First-principles data

compound, space group, system, method, remark, result
wurtzite GaN, No. 186, "point defect v_N, charge 0, spin 1/2, about Cs symmetry, nucleus: Ga with 4 N at 1.94 to 1.95 Å, 3.2 Å from the atom with the most spin", PBEsol on HSE06 geometries, -, nuclear quadrupole coupling constant (NQCC) of gallium-69 3.07 MHz; site spin magnetisation (Voronoi-cell integration) 0.011 electrons
beta-Ga2O3, -, "point defect Fe_Ga, charge +1, spin 2, on the Ga site with 6 O at a mean 2.00 Å, about C1 symmetry, nucleus: Ga with 6 O at 1.92 to 2.15 Å, 3.11 Å from the atom with the most spin", HSE06 hybrid DFT, the ground state is unsure, nuclear quadrupole coupling constant (NQCC) of gallium-69 11.6 MHz; quadrupole asymmetry parameter 0.56; site spin magnetisation (Voronoi-cell integration) 0.003 electrons; atomic s spin population ρ_s (PAW sphere) 0.001 electrons; spin-up minus spin-down p occupation in the atom's PAW sphere 0.002 electrons